| compound | space group | theory | result |
|---|---|---|---|
| Ba2CuSi | Amm2 | DFT-r2SCAN | unscreened intraband plasma energy 3.04 eV; unscreened plasma energy (minimum over polarisation directions) 1.73 eV; lowest plasmon excitation energy 8.79 eV; solar absorptance at zero transmittance 55 %; T_vis of a 10 nm film 31 %; hyperbolic bandwidth 0.00 eV |
| CoPd3Pt4 | I4/mmm | DFT-r2SCAN | R(450 nm) 67 %; R(550 nm) 71 %; R(633 nm) 74 %; R(650 nm) 74 % |